formula & system & method & remark & result \\
\hline
InGaZnO$_4$:Nb (R3m, 25% substitution on the Ga site, [Nb] = 3.1×10²¹ cm⁻³) & crystal with Ga and Zn in separate layers, periodic array of neutral dopants, at the undoped r2SCAN lattice, site symmetry m & r2SCAN & not checked against measurements; another form is close in energy, and other methods may prefer it & avg. NN bond length at the Nb atom 1.995 Å; length of the shortest bond to niobium 1.876 Å; largest distance from Nb to a nearest neighbor 2.071 Å; Nb off-centering distance 0.20 Å; spin magnetic moment per dopant atom 1.2 μB; mean bond distance between the atom to be replaced and its first neighbours in the perfect host crystal 1.932 Å \\
2H-MoS$_2$ (P63/mmc) with 12.5% of the Mo atoms replaced by Nb (2.3×10²¹ cm⁻³) & bulk layered crystal, periodic array of neutral dopants, at the undoped r2SCAN+rVV10 lattice, site symmetry -6m2 & r2SCAN+rVV10 & not checked against measurements & avg. NN bond length at the Nb atom 2.431 Å; Nb off-centering distance 0.00 Å; mean bond distance between the atom to be replaced and its first neighbours in the perfect host crystal 2.405 Å \\
Nb-doped 2H-WSe$_2$ (P63/mmc) with 3.12% of W sites substituted (5.0×10²⁰ cm⁻³) & bulk layered crystal, periodic array of neutral dopants, at the undoped r2SCAN+rVV10 lattice, site symmetry -6m2 & r2SCAN+rVV10 & not checked against measurements & avg. NN bond length at the Nb atom 2.570 Å; Nb off-centering distance 0.00 Å; mean bond distance between the atom to be replaced and its first neighbours in the perfect host crystal 2.533 Å \\
Nb-doped 2H-WSe$_2$ (P63/mmc) with 2% of W sites substituted (3.2×10²⁰ cm⁻³) & bulk layered crystal, periodic array of neutral dopants, at the undoped r2SCAN+rVV10 lattice, site symmetry -6m2 & r2SCAN+rVV10 & not checked against measurements & avg. NN bond length at the Nb atom 2.571 Å; Nb off-centering distance 0.00 Å; mean bond distance between the atom to be replaced and its first neighbours in the perfect host crystal 2.533 Å \\
2H-WSe$_2$ (P63/mmc) with 12.5% of the W atoms replaced by Nb (2.0×10²¹ cm⁻³) & bulk layered crystal, periodic array of neutral dopants, at the undoped r2SCAN+rVV10 lattice, site symmetry -6m2 & r2SCAN+rVV10 & not checked against measurements & avg. NN bond length at the Nb atom 2.562 Å; Nb off-centering distance 0.00 Å; mean bond distance between the atom to be replaced and its first neighbours in the perfect host crystal 2.533 Å \\
Nb-doped 2H-MoS$_2$ (P63/mmc) with 2% of Mo sites substituted (3.7×10²⁰ cm⁻³) & bulk layered crystal, periodic array of neutral dopants, at the undoped r2SCAN+rVV10 lattice, site symmetry -6m2 & r2SCAN+rVV10 & not checked against measurements & avg. NN bond length at the Nb atom 2.445 Å; Nb off-centering distance 0.00 Å; mean bond distance between the atom to be replaced and its first neighbours in the perfect host crystal 2.405 Å \\